Computed values

At the RPBE level, Ag at the Σ13 (320)[001] symmetric tilt grain boundary in fcc Cu (1.45 solute atoms per nm²) (remark: the same calculation in r2SCAN missed its lab check) shows a segregation energy from its most stable site in bulk Cu (negative if bound) (most stable site) of -0.56 eV.